First-principles data

crystal; symmetry; case; functional; remark; surface energy [J/m2]
Ag1 Al3 Co1 Ni1(11-20); #156; 6.3 Å slab; PET-OMat-S (machine-learned potential); -; 1.23
La1 Y1(10-10); #194; 6.4 Å slab; r²SCAN; doubtful: it includes the strain energy of another functional's geometry; 0.87